{"formula": "Nb at the fcc Ir Σ5 (210)[001] symmetric tilt GB", "case": "one solute atom per 0.83 nm²", "xc": "r²SCAN", "remark": "not checked against measurements; the fracture surfaces are metastable", "surface segregation energy from a substitutional site in bulk Ir, solute at its most stable site on either fracture surface (negative if bound) [eV]": -0.30}